According to DFT (PBEsol), ZrNb2Mn (space group No. 123) (+4.5% uniaxial deformation along [110]) has a theoretical energy gap of 0.0 eV. According to hybrid DFT (HSE06), ScPd2Ga4 (space group R-3m) (+1% uniaxial strain along [11-20]) has a V/N of 17 Å3/atom. According to DFT (PBEsol), Si5Ge2Sn3 (space group No. 44) has a V/N of 25 Å3/atom. At the MACE-MPA-0 (machine-learned potential) level, TaMn4Au (space group No. 216) shows a heat of formation of 0.0 eV atom⁻¹. According to hybrid DFT (HSE06), Nb3Cr (space group No. 71) has a D(E) averaged from about 0.2 eV below to about 0.2 eV above E_F of 0.736 states/eV per atom, an average Fermi velocity of 4.803 10⁵ m/s and a relative energy vs. the C2/m polymorph of 7.01 meV per atom. According to SevenNet-0 (machine-learned potential), Hf2NbWC4 (space group C2/m) has a V/N of 12 Å3/atom. According to HSE06+D3, BTe3O3F15 (space group No. 176) (+3% equibiaxial strain in (0001), other strain components zero) has an average nearest-neighbour interatomic distance of 1.748 Å, a distance from tellurium to the closest atom in its first coordination shell of 1.831 Å and a maximum first-shell bond length around tellurium of 1.880 Å. At the DFT (r2SCAN) level, Ba2MnSe4 (space group Fmmm) (-1% uniaxial strain along [100]) (remark: not the ground state) shows a theoretical energy gap of 0.0 eV. According to DFT-LDA, Cs2SCl4Br2 (space group No. 139) has a compression modulus of 28 GPa. According to DFT (r2SCAN), CsCuAs (space group No. 12) (under biaxial strain of -1% in the (100) plane) has an a-axis length of 14.16 Å, a unit-cell parameter b of 4.126 Å, a c lattice constant of 6.678 Å, a mass per unit volume of 4.844 g/cm³ and a (100) out-of-plane strain of 0.758 %. According to DFT (r2SCAN), VMoN2 (space group No. 187) has a heat of formation of -0.9 eV atom⁻¹. According to vdW-DF-cx, Li2ZnSi (space group No. 216) has a compression modulus of 52 GPa.